Crystal	Symmetry	Functional	1D u_rms(Ge) at 298 K (r2SCAN) [Å]
ScZn2Ge	P4/mmm	r2SCAN, harmonic	0.0844